Calculated properties

crystal	symmetry	system	functional	remark	result
RhRu₁₅	No. 38	neutral Rh-on-Ru antisite (RhRu) (site 11 of 11), 48-site supercell	HISS	-	density of states within about 0.4 eV of the Fermi energy 0.643 states/eV per atom
Ni₉PdFe₂	No. 123	Au dopant on a Ni site (AuNi) (site 3 of 4), on 1 of 36 sublattice sites	GGA-PBEsol	-	density of states within about 0.4 eV of the Fermi energy 1.036 states/eV per atom; spin polarization P close to the Fermi level -54.39 %; net spin magnetic moment per cell 45.71 Bohr magnetons; max. atomic spin moment ms 2.862 Bohr magnetons
VMoSb4	Cm	Re substituting for Mo, 1 in 6	HSE12s	-	density of states within about 0.4 eV of the Fermi energy 0.304 states/eV per atom
NbTa₅As₃P₃	No. 156	-	r2SCAN meta-GGA	-	density of states within about 0.4 eV of the Fermi energy 0.189 states/eV per atom
Hf₄SiP	No. 124	-	HSE06 hybrid DFT	-	density of states within about 0.4 eV of the Fermi energy 0.290 states/eV per atom
HfNiP₂	No. 129	neutral C at an interstitial site (Cᵢ), 32-site supercell	HSE03	doubtful: the average over energy may be far from the value at the Fermi level itself, and can even change the other way	density of states within about 0.4 eV of the Fermi energy 0.240 states/eV per atom
CuPtBa₂Sb₂	No. 187	Sn dopant on a Sb site (SnSb) (next to 3 Pt), on 1 of 8 sublattice sites	BLYP	-	density of states within about 0.4 eV of the Fermi energy 0.424 states/eV per atom
Co₇Rh	No. 225	Mn dopant on a Rh site (MnRh), on 1 of 4 sublattice sites	GGA-PBEsol	-	density of states within about 0.4 eV of the Fermi energy 1.295 states/eV per atom; spin polarization P close to the Fermi level -39.49 %
TiWRu3CoNi2	P-4m2	-	GGA-PBEsol	-	density of states within about 0.4 eV of the Fermi energy 0.915 states/eV per atom; mixing enthalpy with respect to P-4m2 TiWRu₃Co₃ and P-4m2 TiWRu₃Ni₃ -0.980 meV atom⁻¹
rhombohedral barium bismuth oxide	-	-	optPBE-vdW	-	density of states within about 0.4 eV of the Fermi energy 0.070 states/eV per atom
A15 CoV₃	-	Cu dopant on a Co site (Cu_Co), on 1 of 8 sublattice sites	HSEsol	-	density of states within about 0.4 eV of the Fermi energy 0.630 states/eV per atom
In₄AgAu₁₅	No. 123	-	SG4	-	density of states within about 0.4 eV of the Fermi energy 0.325 states/eV per atom